First-principles data

Within mBEEF, a neutral Mg vacancy defect in tetragonal LaMg₂Si₂ in I4/mmm (25-atom simulation cell, with respect to the elemental phases) (remark: doubtful: it includes the strain energy of another functional's geometry) is found to have a defect formation energy of 1.50 eV.
rhombohedral PtCoGe₄(112̄0) surface in R3̄m (6.1 Å thin film) was studied in BEEF-vdW, where its near-Fermi-level density of states (DOS, window half-width ≈ 0.2 eV) equals 0.636 states/eV per atom.
Within DFT (PBEsol), the (11-20) surface of IrCo2 in P-6m2 (5.2 Å film) (remark: not the ground state) is found to have a near-Fermi-level density of states (DOS, window half-width ≈ 0.2 eV) of 1.286 states/eV per atom, a spin polarization around the Fermi energy of -33.99 % and a maximum local spin moment of 1.902 Bohr magnetons.
Within HSE06 hybrid DFT, trigonal In₂Ti₆N(101̄0) surface in P3̄m1 (20.4 Å thin film) is found to have a workfunction of 4.19 eV.
Within optPBE-vdW, Ir-site Pt in cubic RhIrY₂ in Fm3̄m (1 out of 8) (remark: doubtful: it includes the strain energy of another functional's geometry) is found to have an energy of substitution of -0.70 eV.
Within PBEsol+DMFT, cubic PdMoHf₂(110) surface in Fm3̄m (6.9 Å thin film) is found to have a calculated energy gap of 0.00 eV.
trigonal Sn₂TeS₆ in P3̄1m was studied in revTPSS, where its me* equals 0.59 m0.
The (11-20) surface of Ba4Rh2AuZn in P-6m2 (9.0 Å film) was studied in r2SCAN meta-GGA, where its workfunction equals 2.50 eV.
Within r2SCAN meta-GGA, orthorhombic HfY₂O₅(001) surface in Cmcm (16.1 Å thin film) is found to have a calculated Eg (direct) of 3.774 eV.
tetragonal CrWB₂(110) surface in I4₁md (5.3 Å thin film) was studied in r2SCAN meta-GGA, where its surface formation energy equals 2.90 J m⁻².
Sb-site P (next to 2 Y and 4 Zr) in tetragonal ZrY₂Sb₃ in I4/mmm (1 out of 15) was studied in PET-OMat-S (machine-learned potential), where its energy of substitution equals -1.32 eV.
Within MEAM (force field), tetragonal CuPt₃(110) surface in P4/mmm (7.7 Å thin film) is found to have a surface formation energy of 2.11 J m⁻².
monoclinic scandium sesquisulfide in C2/c was studied in WC (remark: doubtful: it includes the strain energy of another functional's geometry), where its ΔHf equals -2.04 eV atom⁻¹. As measured, Sc2S3 (Fddd) has a formation enthalpy of -2.4284 eV/atom (298 K).
Within DFT (PBEsol), tetragonal CuPtW(100) surface in P4/nmm (4.1 Å thin film) is found to have a workfunction of 4.68 eV.
tetragonal NiMoNb₂ in P4/mmm was studied in MACE-MPA-0 (machine-learned potential) (remark: without LO-TO splitting), where its top zone-centre optical mode equals 199 1/cm.
Within DFT-LDA, L10 CuAu in P4/mmm is found to have a near-Fermi-level density of states (DOS, window half-width ≈ 0.4 eV) of 0.304 states/eV per atom.
Within DFT (PBEsol), a neutral O vacancy in ScPbIO6 in P312 (27-atom cell, from the pure elements) is found to have a defect formation energy of 1.89 eV.
Within DFT (PBEsol), tetragonal GaIn₂Te₂Se(100) surface in I4mm (8.4 Å thin film) is found to have a calculated energy gap of 0.00 eV.
Zr2Nb2CN in P4mm was studied in DFT (PBEsol), where its bulk modulus K equals 195 GPa.
A neutral V vacancy in V2MoRu in P4/mmm (32-atom cell) was studied in HSE06 hybrid DFT, where its near-Fermi-level density of states (DOS, window half-width ≈ 0.4 eV) equals 0.443 states/eV per atom.
Within r2SCAN meta-GGA, La-site Sr in orthorhombic lanthanum lutetium oxide in Pnma (1 out of 8) is found to have an energy of substitution of 3.66 eV.
Within r2SCAN meta-GGA, Li3MgAl4 in P-4m2 is found to have a near-Fermi-level density of states (DOS, window half-width ≈ 0.4 eV) of 0.309 states/eV per atom.
Within r2SCAN meta-GGA, rhombohedral MnB₂TiO₆ in R3̄ is found to have a maximum local spin moment of 4.406 Bohr magnetons.
Within r2SCAN meta-GGA, monoclinic Ni₇Co₅Fe₄ in P2/m is found to have a cell parameter a of 5.035 angstrom, a unit-cell parameter b of 4.987 angstrom and a c lattice constant of 6.940 angstrom.